Computed values

Calculations on AlBiCrO6 (P42nm, tetragonal) (temp. 600 K) with r2SCAN yield a κ_ph ∥ a of 4.4 W/m-K, a lattice thermal conductivity along the b axis of 4.4 W/m-K and a κ_L,c of 4.6 W/m-K.
Calculations on BiMg2O6Y (R3, rhombohedral) (temp. 600 K) with r2SCAN yield a κ_ph ∥ a of 3.7 W/m-K, a lattice thermal conductivity along the b axis of 3.7 W/m-K and a κ_L,c of 3.5 W/m-K.